Simulation summary

- Rb2AgTbCl6 (R-3, No. 148), non-spin-polarized: r2SCAN+rVV10 enthalpy of formation -2.2 eV/atom
- La2YMgO5Cl (Pcca, No. 54): r2SCAN+rVV10 enthalpy of formation -3.5 eV/atom